Formula; Symmetry; Theory; Average interband ε₂ between 800 and 2500 nm
YZr2Rh2; I4/mmm; r²SCAN; 27
Bi2LaMg2; P-3m1; r2SCAN+rVV10; 7.0
Ba3Pd2Sb3; Cmcm; r2SCAN+rVV10; 13
CaIn2; Imma; r²SCAN; 32
BaNiSi2; R-3m; r²SCAN; 15
PdRu4Zr5; P4/mmm; r²SCAN; 38
Hf6Sb2Sn; P-62m; r²SCAN; 35
Hf2Au6Zn; C2/m; r²SCAN; 30
Ta5Al3B; P63/mcm; r²SCAN; 35
ErNiSn; Pnma; r²SCAN; 20
AuCu8Ni2; C2/m; r²SCAN; 32
La2Mg3Sn2; C2/m; r²SCAN; 25
C4NbScTa2; P2/m; r²SCAN; 16
Ag2Al7Gd3; R-3m; r²SCAN; 32
As3La2Pd4Sb; P-4m2; r²SCAN; 30
Ga2Zr; Cmmm; r²SCAN; 31